Simulation summary

compound  space group  method  resistivity times mean free path along worst axis [×10⁻¹⁶ Ω m²]
ZrCr5P3  P21/m, monoclinic  r2SCAN meta-GGA  104
Ta7P4  C2/m, monoclinic  r2SCAN meta-GGA  24.9
La3MgIn2  P-3m1, trigonal  r2SCAN meta-GGA  39.8
La2Ni4GeAs3  P-4m2  r2SCAN meta-GGA  27.4
Nd4Mg7Ge6  C2/m  r2SCAN meta-GGA  56.4
V2Pd6Zn  Fmmm  r2SCAN meta-GGA  20.1
La2CoCu  P4/mmm  r2SCAN meta-GGA  18.6
Rh4Zn3Sn  P4/mmm, tetragonal  r2SCAN meta-GGA  13.8